GW (G0W0@HSE06) run on tetragonal AlHg2CuSe4 (I-4) finished: calculated band gap = 1.13 eV
r2SCAN meta-GGA run on rhombohedral ZnPtNi2Sc4 (R-3m) finished: field gradient Vzz (Pt) = -0.05 ×10²¹ V/m², field gradient's asymmetry (Pt) = 0.00
r2SCAN with HSE06 band edges run on orthorhombic ZnCaO2 (Pna21), V_Ca finished: transition level above valence band (+3/+1) = 0.19 eV, transition level below conduction band (+3/+1) = 3.65 eV
r2SCAN with spin–orbit coupling run on orthorhombic CuPdNi14 (Amm2) finished: magnetic anisotropy constant = 0.091 MJ/m³, magnetic anisotropy energy = 0.0071 meV per magnetic atom
r2SCAN with spin–orbit coupling run on triclinic Sr2P2TeO9 (P-1), holes (remark: The holes are so heavy that they may hop rather than move in bands, which the calculation assumes) finished: highest power factor over relaxation time (600 K) = 6.8 ×10¹⁰ W/(m K² s), highest power factor over relaxation time (900 K) = 7.1 ×10¹⁰ W/(m K² s)
r2SCAN shifted to the HSE06 gap run on Ra2AmTaO6 (R-3) finished: refractive index at long wavelengths = 2.03, electronic permittivity = 4.11, refractive index at 589 nm = 2.08, birefringence at long wavelengths = 0.002, birefringence at 589 nm = 0.006, Abbe number = 21
r2SCAN with spin–orbit coupling run on trigonal ordered Ge0.5Si0.5O2 (P3121), holes (remark: The holes are so heavy that they may hop rather than move in bands, which the calculation assumes) finished: highest power factor over relaxation time (300 K) = 13 ×10¹⁰ W/(m K² s), highest power factor over relaxation time (600 K) = 13 ×10¹⁰ W/(m K² s)
r2SCAN with spin–orbit coupling run on tetragonal Ir5CoV4 (P4/mmm) finished: magnetic anisotropy constant = 0.57 MJ/m³, magnetic anisotropy energy = 0.48 meV per magnetic atom, magnetic anisotropy field = 6.5 T, magnetic hardness parameter = 3.83, bound on the energy product = 10 kJ/m³
r2SCAN with HSE06 band edges run on calcite-type InBO3 (R-3c), interstitial B (remark: further charges may be stable) finished: zero phonon line (hole capture at charge +1) = 2.37 eV, relaxation energy (hole capture at charge +1) = 1.36 eV, mean phonon energy (hole capture at charge +1) = 94 meV, lower bound on the Huang Rhys factor (hole capture at charge +1) = 14.4, classical barrier to nonradiative capture (hole capture at charge +1) = 0.19 eV, emission peak if radiative (hole capture at charge +1) = 1.02 eV
r2SCAN meta-GGA run on monoclinic Ti2GaBiS6 (P21/m) finished: Curie temperature = 44 K
GW (G0W0@r2SCAN) run on tetragonal Pd4Ti2HfSb4 (I-42m) finished: calculated band gap with spin-orbit coupling = 0.76 eV
r2SCAN meta-GGA run on orthorhombic Pd2CoSc5 (Pbam) finished: mean spins with what they induce (Co) = 0.70 μB